Calculated properties

Calculations on BaMg3O4 (space group No. 65) with r²SCAN+rVV10 (remark: doubtful) yield a harmonic mean of the directional hole effective masses of 1.054 mₑ.